First-principles data

N (CN = 4) adjacent to Nb in HfO2 (thickness 5 nm, 3 nm SiO2 underlayer); HSE06; binding energy 0.807 eV
CdP2H6Br2 [C2/m]; r²SCAN+rVV10; computed band gap 3.5 eV
BaPtCd [Pnma]; r2SCAN; volume 27 Å³/atom
K2Ge2O3 [I213]; r2SCAN; energy of formation -1.6 eV/atom
Li2CeAs2 [P-3m1], (0001) surface; r²SCAN+rVV10; surface energy 0.5 J/m2
ZrN on 2.3 nm HfO2 and 0.7 nm SiO2, cap plane with 2 Al and 1 Zr, oxygen plane with 3 vacant, contact plane with 4 vacant, second plane with 2 O; PBE; work of separation 6.01 J/m²
Ca19CrS20 [P21]; r2SCAN; density 2.65 g/cm³; energy above competing phases 20 meV/atom; cohesive energy 4.92 eV/atom
CuBeGaCl6 [Cc]; r2SCAN; hole self-trapping energy 0.46 eV; depth of the self-trapped hole's level 0.95 eV